DFT-PBEsol predicts that a Pd-vacancy complex in face-centered cubic elemental rhodium (at the global minimum of its migration energy profile) (remark: a rival form or path lies close; this method missed its lab check) has a defect relaxation volume of -3.8 Å³. DFT (r2SCAN) gives the interstitial-substitutional O-S pair (S on the Cu site) in copper in Fm-3m (108-site supercell, pair distance 3.19 Å, no shared host neighbors, O coordinated to 6 Cu) a distance of the sulfur atom from its nominal lattice position of 0.28 Å. r2SCAN-D4//ωB97X-D3(BJ) predicts that the gas-phase dissociative electron attachment e⁻ + Ga(allyl)3 → Ga(allyl)2 + allyl⁻ (remark: not checked against measurements) has a thermodynamic threshold energy at 0 K of 1.78 eV. DD-PBE0 gives O_i in amorphous InGaZnO4 generated with a cooling rate of 3 K/ps (at a site where it rests at charge 0 as a peroxide ion, with O bonded to Ga at 2.06 Å, In at 2.37 Å, In at 2.44 Å, and O bonded to Ga at 1.86 Å, In at 2.44 Å, Fermi level at the conduction band minimum, against ½O2) (remark: a learned potential made the glass; not checked against measurements, and a related check on crystals missed; one site in one model) an energy required to form the defect in charge state -2 of -1.81 eV.